{"compound": "Si2Cl6 adsorbed on the clean Cu(100) surface", "system": "coverage 0.99 per nm², reacted: split into Si2Cl5 (on Cu) and Cl (on Cu), 1 Si-Cl bond opened", "method": "r²SCAN+rVV10", "remark": "this method missed its lab check; other products may be lower", "reactive adsorption energy from the gas (negative if exothermic) [eV]": -2.46}
{"compound": "Si2Cl6 adsorbed on GaN(0001) with OH on 3/4 of the top Ga atoms and H2O on the remaining 1/4", "system": "coverage 0.95 per nm², reacted: split into Si2O2H2Cl4 (with H2O2 from the surface, unbound) and 2 × Cl (on Ga), 2 Si-Cl bonds opened", "method": "rev-vdW-DF2//r²SCAN+rVV10", "remark": "not checked against measurements; the slab has an unscreened polarization field; the surface is metastable, as it has a lower form; other products may be lower", "reactive adsorption energy from the gas (negative if exothermic) [eV]": -1.97}
{"compound": "EtSH adsorbed on bare amorphous HfO2", "system": "coverage 0.84 per nm², reacted: split into C2H5S (on Hf) and H (on O), 1 S-H bond opened", "method": "RPBE-D3//r²SCAN+rVV10", "remark": "not checked against measurements; one small patch, and a learned potential made the glass; other products may be lower", "reactive adsorption energy from the gas (negative if exothermic) [eV]": -1.71}
{"compound": "Hf(NMe2)4 adsorbed on AlN(0001), with OH on three in four of the top Al atoms and H2O on the rest", "system": "coverage 1.00 per nm², reacted: HfC8H26N4 (with H2 from the surface, on O), 1 C-H bond opened and 1 N-H bond formed", "method": "HSE06-D3//r²SCAN+rVV10", "remark": "not checked against measurements; the slab has an unscreened polarization field; the surface is metastable, as it has a lower form; other products may be lower", "reactive adsorption energy from the gas (negative if exothermic) [eV]": -2.11}
{"compound": "NH2 adsorbed on Ge(111), with one H on each top Ge atom", "system": "coverage 0.80 per nm², reacted: NH3 (with H from the surface, unbound)", "method": "ωB97M-V//r²SCAN+rVV10", "remark": "not checked against measurements; other products may be lower", "reactive adsorption energy from the gas (negative if exothermic) [eV]": -1.86}
{"compound": "Ti(NMe2)4 adsorbed on hydroxylated rutile SnO2(110), with 4.7 terminal OH and 4.7 bridging OH per nm²", "system": "coverage 0.78 per nm², reacted: TiC8H25N4 (with H from the surface, on O)", "method": "RPBE-D3//r²SCAN+rVV10", "remark": "not checked against measurements; depends on the slab's thickness; other products may be lower", "reactive adsorption energy from the gas (negative if exothermic) [eV]": -1.53}
{"compound": "WF6 adsorbed on amorphous Si3N4 with 4.3 F and 4.3 NH per nm²", "system": "coverage 0.86 per nm², reacted: split into WF5 (on N) and F (on Si), 1 W-F bond opened", "method": "r²SCAN+rVV10", "remark": "not checked against measurements; one small patch, and a learned potential made the glass; the surface is metastable, as it has a lower form; other products may be lower", "reactive adsorption energy from the gas (negative if exothermic) [eV]": -1.03}
{"compound": "adsorbed SiH2Cl2 on a bare monoclinic ZrO2 (001) surface", "system": "coverage 0.93 per nm², reacted: split into SiH2 (on O and Zr) and 2 × Cl (on Zr), 2 Si-Cl bonds opened", "method": "rev-vdW-DF2//r²SCAN+rVV10", "remark": "not checked against measurements; the surface is metastable, as it has a lower form; other products may be lower", "reactive adsorption energy from the gas (negative if exothermic) [eV]": -3.15}
{"compound": "F2 adsorbed on bare Pd(111)", "system": "coverage 0.95 per nm², reacted: split into 2 × F (on Pd), 1 F-F bond opened", "method": "r²SCAN+rVV10", "remark": "this method missed its lab check", "reactive adsorption energy from the gas (negative if exothermic) [eV]": -4.90}
{"compound": "SiH3(NiPr2) adsorbed on Si0.5Ge0.5(100)-(2×1), with one Cl on each dimer atom", "system": "coverage 0.82 per nm², reacted: split into SiC6H16NCl (with Cl from the surface, unbound) and H (on Ge), 1 Si-H bond opened", "method": "r²SCAN+rVV10", "remark": "not checked against measurements; one random arrangement of the alloy; other products may be lower", "reactive adsorption energy from the gas (negative if exothermic) [eV]": -1.01}
{"compound": "SiH2Cl2 adsorbed on fluorinated α-Al2O3(0001) with 5.1 terminal F and 5.1 bridging F per nm²", "system": "coverage 0.73 per nm², reacted: split into SiH2Cl (on F) and Cl (on Al), 1 Si-Cl bond opened", "method": "ωB97M-V//r²SCAN+rVV10", "remark": "not checked against measurements; other products may be lower", "reactive adsorption energy from the gas (negative if exothermic) [eV]": -1.05}
{"compound": "BCl3 adsorbed on the clean Re(0001) surface", "system": "coverage 0.95 per nm², reacted: split into BCl2 (on Re) and Cl (on Re), 1 B-Cl bond opened", "method": "vdW-DF2", "remark": "the same calculation in r2SCAN+rVV10 missed its lab check; other products may be lower", "reactive adsorption energy from the gas (negative if exothermic) [eV]": -1.08}
{"compound": "N* on GaAs(110) (1 OH per top-layer Ga, 1 H per top-layer As)", "system": "coverage 0.74 per nm², reacted: NH (with H from the surface, on As and Ga)", "method": "ωB97M-V//r²SCAN+rVV10", "remark": "not checked against measurements; the surface is metastable, as it has a lower form; other products may be lower", "reactive adsorption energy from the gas (negative if exothermic) [eV]": -3.77}
{"compound": "F2 adsorbed on the clean Ni(111) surface", "system": "coverage 1.20 per nm², reacted: split into 2 × F (on Ni), 1 F-F bond opened", "method": "r²SCAN+rVV10", "remark": "this method missed its lab check", "reactive adsorption energy from the gas (negative if exothermic) [eV]": -6.88}
{"compound": "hexafluoroacetylacetone (enol) adsorbed on Si(100)-(2×1), with one NH2 and one H on each dimer, and every NH2 on the same side of the row", "system": "coverage 0.85 per nm², reacted: 1 of its O on 1 Si, 1 of its C on 1 Si, inserted into a surface bond, and in the surface 1 Si-Si bond opened", "method": "r²SCAN+rVV10", "remark": "not checked against measurements; other products may be lower", "reactive adsorption energy from the gas (negative if exothermic) [eV]": -1.66}
{"compound": "SiHMe3 adsorbed on bare bixbyite Y2O3(111)", "system": "coverage 0.52 per nm², reacted: split into SiC3H9 (on O) and H (on Y), 1 Si-H bond opened", "method": "HSE06-D3//r²SCAN+rVV10", "remark": "not checked against measurements; other products may be lower", "reactive adsorption energy from the gas (negative if exothermic) [eV]": -2.27}